Calculated properties

unsupported 3-cation-layer ZrO2 (101) slab cleaved from the tetragonal P42/nmc phase, indices for (a, b, c) = (3.6, 3.6, 5.2) Å, 4 H2O(ads) per 45 Å² on each side / r2SCAN+rVV10 (remark: not checked against measurements) / surface stress along the cell's 7.19 Å edge (positive if tensile) -1.26 N/m / surface stress perpendicular to the cell's 7.19 Å edge (positive if tensile) 0.97 N/m / magnitude of the shear surface stress along the cell's 7.19 Å edge 0.00 N/m